Simulation summary

We ran PET-MAD-S 1.6+D3(BJ) (machine-learned potential) on wurtzite CdS (P63mc) (+4.5% biaxial strain in the (0001) plane) and found that its E(ε) − E(0) is 26.72 meV/atom and its mean in-plane stress σ<sub>∥</sub> (positive = tensile) is 3.707 GPa.